{"compound": "Pt2Si3", "space_group": "No. 194", "system": "(0001) face, d_slab = 12.1 Å", "method": "rSCAN", "remark": "doubtful: it includes the strain energy of another functional's geometry", "specific surface energy [J/m^2]": 1.22}
{"compound": "ordered HgSe0.5Te0.5", "space_group": "No. 156", "system": "(11-20) face, d_slab = 8.9 Å", "method": "HSE06", "ionisation energy [eV]": 5.65}
{"compound": "In3NiPd", "space_group": "No. 156", "system": "(11-20) face, d_slab = 6.7 Å", "method": "PBEsol", "average nearest-neighbor distance [angstrom]": 2.646, "geometric slab thickness excluding atomic radii [angstrom]": 4.710, "smallest interatomic separation [angstrom]": 2.537}
{"compound": "NbTa2Si9C12", "space_group": "No. 157", "method": "LDA", "calculated VBM–CBM gap [eV]": 0.00}